{"compound": "thortveitite-type In2Si2O7", "method": "HSE06", "shortest distance from Si to its first shell of neighbours [Å]": 1.610, "longest distance from Si to its first shell of neighbours [Å]": 1.634}
{"compound": "Si", "space_group": "#12", "method": "HSE06", "shortest distance from Si to its first shell of neighbours [Å]": 2.315, "longest distance from Si to its first shell of neighbours [Å]": 2.411}
{"compound": "Ti2V2Si2C", "space_group": "#8", "method": "r²SCAN", "shortest distance from Si to its first shell of neighbours [Å]": 2.444, "longest distance from Si to its first shell of neighbours [Å]": 3.118}
{"compound": "Ge3Si", "space_group": "P21/m", "method": "r²SCAN", "shortest distance from Si to its first shell of neighbours [Å]": 2.383, "longest distance from Si to its first shell of neighbours [Å]": 2.420}
{"compound": "Ti6Si2BC", "space_group": "#12", "method": "r²SCAN", "shortest distance from Si to its first shell of neighbours [Å]": 2.617, "longest distance from Si to its first shell of neighbours [Å]": 3.325}